Compound	Space group	System	Functional	Remark	Result
hafnium(IV) oxide	No. 29	under biaxial strain of +1.5% in the (001) plane, other dimensions fixed	DFT-PBE	-	average nearest-neighbor distance 2.076 Å; smallest first-neighbour distance of oxygen 2.053 Å; d_max from O to its first coordination shell 2.359 Å
FeSe	-	sheet, +1.5% biaxial strain in its plane	DFT-PBEsol	doubtful	average nearest-neighbor distance 2.289 Å; out-of-plane distance between the outermost atoms 2.724 Å; smallest first-neighbour distance of iron 2.289 Å; d_max from Fe to its first coordination shell 2.601 Å
CuFeO7V2	No. 5	under biaxial strain of +2.4% in the (010) plane, other dimensions fixed	DFT-PBEsol	-	average nearest-neighbor distance 1.779 Å; smallest first-neighbour distance of iron 1.971 Å; d_max from Fe to its first coordination shell 2.090 Å
AlCu2Sb	No. 31	with the lattice vectors of Ni2AlSb	DFT-PBE	-	average nearest-neighbor distance 2.510 Å; d_avg (Cu site to first-shell neighbours) 2.656 Å
AgGaSn	No. 107	with the lattice vectors of CuGaSn	DFT-PBEsol	-	average nearest-neighbor distance 2.792 Å; average of the 12 shortest interatomic distances from the Ag site 2.905 Å
lead(II) selenite	-	two-dimensional structure, biaxially strained in plane by +1.5%	DFT-PBEsol	-	average nearest-neighbor distance 1.831 Å; out-of-plane distance between the outermost atoms 2.496 Å; smallest first-neighbour distance of lead 2.314 Å; d_max from Pb to its first coordination shell 2.633 Å
CdGeLu	No. 194	with the lattice vectors of LuAuGe	DFT-PBE	-	average nearest-neighbor distance 2.756 Å; average of the 7 shortest interatomic distances from the Cd site 2.890 Å
ordered PbSe0.5Te0.5	No. 156	with the lattice vectors of Hg2SeTe	DFT-PBE	-	average nearest-neighbor distance 2.958 Å; average of the 4 shortest interatomic distances from the Pb site 3.105 Å